First-principles data

crystal & space group & theory & remark & net moment [μB/atom] \\
\hline
orthorhombic VTaGe$_{2}$ & Pbam & r2SCAN & - & 0.02 \\
monoclinic RhBF$_{6}$ & P2$_{1}$/c & r2SCAN & - & 0.00 \\
monoclinic Si$_{2}$CO$_{6}$ & C2/c & r²SCAN+rVV10 & - & 0.00 \\
CuGaSe2 & P-4m2 & r2SCAN & - & 0.00 \\
hexagonal AlMn$_{3}$Ti$_{2}$ & P6$_{3}$/mmc & r2SCAN & - & 0.00 \\
manganite (manganese oxyhydroxide) & - & r²SCAN+U & - & 0.00 \\
Mo7B2 & P-4m2 & r2SCAN & - & 0.00 \\
NbVSb4 & Cm & r2SCAN & the magnetic order is undecided & 0.00 \\
CeScCdH7 & P4/nmm & r²SCAN+rVV10 & the magnetic order is undecided & 0.11 \\
monoclinic Sc$_{2}$BaSe$_{4}$ & P2/m & r2SCAN & - & 0.00 \\
Sr2Ge2Si & Pmmn & r2SCAN & - & 0.00 \\
tetragonal Al$_{2}$GaCo & P4$_{2}$/mnm & r2SCAN & - & 0.00 \\
triclinic GaMn$_{2}$Li$_{2}$Te$_{5}$ & P1 & r2SCAN & - & 0.90 \\
YBi2SbTe6 & F222 & r²SCAN+rVV10 & - & 0.00 \\
ZnGeC & P-3m1 & r2SCAN & - & 0.00 \\
BaIn2Ge2As2 & P-3m1 & r²SCAN+rVV10 & - & 0.00 \\